Computed values

Within r2SCAN on r2SCAN+rVV10 geometries, the adsorbed product of the step AlMe2Cl → AlMeCl* + Me* on bare TiN(100) surface (θ = 0.86 nm⁻²) (remark: the program warned about the relaxation's electronic state; the product may have lower forms) is found to have a work function Φ of the adsorbate/substrate system of 3.65 eV.
Within r2SCAN on r2SCAN+rVV10 geometries, intact adsorbed SiHCl3 on adsorbate-free Al (111) facet (θ = 0.91 nm⁻²) (remark: partly dissociated, with a bond stretched by over 18%; at best metastable, as a reacted form is lower) is found to have a work function Φ of the adsorbate/substrate system of 4.79 eV.